* MgMoO4 (#15), 2D sheet, 2 layers: r2SCAN+D3(BJ) ionization energy 8.43 eV
* PbCd2Se3 (#15), (010) facet, 12.3 Å film: r²SCAN ionization energy 4.98 eV
* SrCuAs (#194), (11-20) facet, 4.2 Å film: HSE (remark: doubtful: this k-mesh is coarse for a metal) ionization energy 3.92 eV
* fergusonite LuNbO4, (110) facet, 14.0 Å film: r²SCAN ionization energy 5.80 eV
* Li2SrSe2 (#164), (11-20) facet, 12.9 Å film: HSE12s ionization energy 5.40 eV
* Rb2CdFCl3 (#71), (010) facet, 12.9 Å film: HSE ionization energy 7.07 eV
* CdHgS2 (#26), (010) facet, 14.3 Å film: HSE ionization energy 6.39 eV
* InGa2AsSb2 (#8), (010) facet, 8.6 Å film: r²SCAN ionization energy 4.85 eV
* MgZn2S2Se (Imm2), (010) surface, 11.8 Å film: HSE ionization energy 6.63 eV
* NdY3S6 (#11), (010) facet, 3.9 Å film: GGA-PBEsol ionization energy 5.29 eV
* Pb3Sn2S4Se (#107), (100) facet, 6.2 Å film: HISS+SOC (remark: doubtful: the cells may differ in a second way, such as a distortion that only some of them made, so their differences needn't come from the stated change) ionization energy 4.65 eV
* RbAlS2 (#40), (110) facet, 10.5 Å film: HSE ionization energy 6.09 eV
* beta-PbO2, (001) facet, 6.8 Å film: HSE ionization energy 8.02 eV
* CdHg2Zn2Se5 (R3m), (11-20) surface, 6.3 Å film: r²SCAN ionization energy 5.77 eV
* Cd3HgZnS5 (#160), (11-20) facet, 8.1 Å film: r2SCAN+D3(BJ)-ATM ionization energy 6.15 eV
* Ag2Al2SSe3 (#5), (100) facet, 5.4 Å film: r²SCAN ionization energy 6.35 eV
* UO2Cl, sheet: r²SCAN ionization energy 6.27 eV
* Mo2SSeTe2, neutral Se vacancy defect (Vac_Se) in a sheet, 36-atom cell: GGA-PBEsol (remark: doubtful) ionization energy 5.08 eV
* K2NiF6 (#225), (110) facet, 11.4 Å film: DFT-LDA ionization energy 7.95 eV
* MgLa2VO6 (R-3), (11-20) surface, 8.3 Å film: HISS (remark: doubtful: this k-mesh is coarse for a metal) ionization energy 6.52 eV
* KFeCl4 (#14), (001) facet, 4.9 Å film: GGA-PBEsol ionization energy 6.97 eV
* FeF2 (#12), (110) facet, 9.2 Å film: HISS (remark: not the ground state; doubtful: this k-mesh is coarse for a metal) ionization energy 6.19 eV
* MgBe2S3 (Cc), (010) surface, 10.9 Å film: HSE ionization energy 6.77 eV
* Pb2SnS3, thin (100)-oriented layer, about 8 Å thick ({110} on the underlying cubic axes), with Cd for the outermost Pb: LDA+U ionization energy 5.27 eV
* In3GaSe3S, 2D sheet: GGA-PBEsol ionization energy 6.05 eV
* In4AlPSb4 (Imm2), (100) surface, 8.9 Å film: HSE ionization energy 5.09 eV
* CaBiBS4 (#12), 2D sheet, 2 layers: HISS+SOC ionization energy 6.90 eV
* YAgS2 (#5), (100) facet, 13.3 Å film: TASK ionization energy 6.22 eV
* Ag2CuPS4 (#82), (100) facet, 11.1 Å film: GGA-PBEsol ionization energy 5.70 eV
* GaAl4As5 (#119), (100) facet, 4.0 Å film: HSE ionization energy 6.05 eV
* SiC, P-for-Si substitution (P_Si) in a sheet, 6.25% P: HSE ionization energy 3.34 eV
* RbAu2PSe4 (#23), (100) facet, 12.8 Å film: PBEsol+D3(BJ) ionization energy 4.67 eV